When ordered Sr0.5Ca0.5PbS2 in P21/m is calculated with r2SCAN meta-GGA, the total magnetic moment per atom is 0.00 μB per atom.
When NaHf2PS2 in P-3m1 is calculated with r2SCAN meta-GGA, the total magnetic moment per atom is 0.00 μB per atom.
When Ga2GeS5 in Cm is calculated with r2SCAN meta-GGA, the total magnetic moment per atom is 0.00 μB per atom.
When PbSn in P4/mmm is calculated with r2SCAN+rVV10, the total magnetic moment per atom is 0.00 μB per atom.
When TlH2PO3 in P1 is calculated with r2SCAN+rVV10, the total magnetic moment per atom is 0.00 μB per atom.
We ran r2SCAN meta-GGA on Pt2NiGe in Fmmm and found that its total magnetic moment per atom is 0.00 μB per atom.
When rock-salt LuBi in Fm-3m is calculated with r2SCAN+rVV10, the total magnetic moment per atom is 0.00 μB per atom.
When ZrNi2Ga5 in I4/mmm is calculated with r2SCAN meta-GGA, the total magnetic moment per atom is 0.00 μB per atom.